Compound; Symmetry; System; experimental value; Theory; Remark; Result
Ta2Nb5; R-3m; (10-11) surface, 7.9 Å film; -; DFT (PBEsol); -; E_surf 2.73 J/m2
HgTe; P3221; Mg substituting for Hg, 8.33% Mg; undoped HgTe (zincblende, F-43m): band gap 0.0 eV (298 K, zero-gap, direct); HSE06 hybrid DFT; -; "calculated width of the largest electronic gap close to EF 1.328 eV; calculated energy separation between the highest filled and lowest empty states 1.328 eV"
SrLaY2Co; No. 123; V_Sr[0], 30-site supercell, all Δμ = 0 relative to the elemental phases; -; HSE06 hybrid DFT; doubtful: it includes the strain energy of another functional's geometry; formation enthalpy 1.11 eV
NiSbO4; No. 109; -; -; HSE06 hybrid DFT; -; total magnetic moment per atom 0.17 μB/atom
YNiSiN; No. 129; -; -; r2SCAN+rVV10; -; average volume per atom 13.4 Å^3/atom
V3Al; Pm-3n; Cr substituting for Al, 1 in 8; -; BEEF-vdW; doubtful: it includes the strain energy of another functional's geometry; substitution energy 0.21 eV
Sc6ZnBi2; P-62m; (10-10) surface, 6.7 Å film; -; r2SCAN meta-GGA; -; work function 3.44 eV
4H-Ag; P63/mmc; Sb substituting for Ag (site 1 of 2), 1 in 36; -; mBEEF; doubtful: it includes the strain energy of another functional's geometry; substitution energy -0.20 eV
Ti4W4Co4NiPt3; No. 71; -; -; r2SCAN meta-GGA; -; "calculated density 13.62 g/cc; average nearest-neighbor distance 2.611 Å; a-axis lattice constant 7.323 Å; cell length b 7.646 Å; lattice parameter c 7.869 Å; average bond length from Pt to its 12 closest atoms 2.705 Å"
ordered BaMg2Sn1.5Ge0.5; No. 115; -; -; HSE06 hybrid DFT; -; electronic DOS in a window of about ±0.4 eV centered on the Fermi energy 0.233 states/eV per atom
AuAgBiSe3; No. 11; V_Ag[0], supercell of 24 atoms; -; DFT (PBEsol); doubtful: the cells may differ in a second way, such as a distortion that only some of them made, so their differences needn't come from the stated change; electronic DOS in a window of about ±0.4 eV centered on the Fermi energy 0.216 states/eV per atom
Co3CuAu5In6; No. 8; pair in the far arrangement; -; DFT (PBEsol); -; "electronic DOS in a window of about ±0.4 eV centered on the Fermi energy 0.777 states/eV per atom; spin polarization around the Fermi energy -39.87 %; maximum local spin moment 0.899 Bohr magnetons; pair binding energy (negative = bound) 0.037 eV"
Mg2NiO4; No. 74; -; -; PBEsol+DMFT; -; "largest paramagnetic-state d-shell local moment at long times 0.000 Bohr magnetons; largest unscreened (instantaneous) d-shell local moment 1.177 Bohr magnetons"
LaIrNi2; No. 160; (11-20) face, film 4.2 angstroms in thickness; -; HSE06 hybrid DFT; doubtful; work function 3.93 eV
GaAlSe3; -; Ge_Ga in a sheet, substituted fraction x = 1/6; -; WC; doubtful; IP 5.02 eV
Mg5Rh6Si; Cmmm; (010) surface, 12.9 Å film; -; DFT (PBEsol); -; work function 4.11 eV
Sc3ZnN2; P63/mmc; Mg substituting for Zn, 1 in 8; -; DFT (PBEsol); -; "a-axis lattice constant 3.167 Å; lattice parameter c 19.56 Å; average distance from the impurity site to the 12 nearest atoms 3.129 Å; atomic volume change ΔΩ/Ω0 1.199 %"
Ta; Im-3m; -; -; DFT (PBEsol); -; electronic DOS in a window of about ±0.4 eV centered on the Fermi energy 1.276 states/eV per atom
Li2O; Fm-3m; Sn substituting for Li, 6.25% Sn; -; DFT-LDA; doubtful: the moment doesn't fit the electron count, so bands are partly filled on this k-mesh; "M_tot per cell 0.780 Bohr magnetons; maximum local spin moment 0.167 Bohr magnetons"
Al12Si; No. 204; (001) face, film 7.6 angstroms in thickness; -; DFT (PBEsol); doubtful; electronic DOS in a window of about ±0.2 eV centered on the Fermi energy 0.405 states/eV per atom
UCuSb2; No. 129; (100) face, film 12.9 angstroms in thickness; -; DFT (PBEsol); -; "average nearest-neighbor distance 2.807 Å; distance between the top and bottom atomic planes of the slab 11.01 Å; minimum interatomic distance 2.550 Å"
ZrAuGa2; No. 123; Al_Ga, substituted fraction x = 1/16; -; HSE06 hybrid DFT; -; substitution energy -0.10 eV
LiCrGe2O6; No. 15; (001) face, film 10.2 angstroms in thickness; -; BEEF-vdW; -; total magnetic moment per atom 0.30 μB/atom
Mg3PdGa2Al3; No. 189; (10-10) face, film 5.9 angstroms in thickness; -; PET-OMat-S (machine-learned potential); -; E_surf 0.83 J/m2